Computed values

Crystal	System	Functional	Remark	Adsorption energy before reaction (negative if bound) [eV]	Reaction energy (from the separated reactants to the separated products) [eV]	Reaction energy (from the separated reactants to the separated products, at the best site found) [eV]	Reaction energy (from the separated reactants to the adsorbed products, before desorption) [eV]	Desorption energy of the gaseous product [eV]
α-cristobalite SiO2(101) with mixed OSiMe3/OH termination (2.4 and 2.4 nm⁻², respectively)	etch step (*O)Si(CH3)3 + HBr(g) → (*O)SiBr(CH3)2 + CH4(g) (HBr replacing CH3), simulation cell with a 1.63 nm² cross-section parallel to the surface	rev-vdW-DF2//r²SCAN+rVV10	not checked against measurements	-0.28	-1.05	-1.19	-1.22	0.17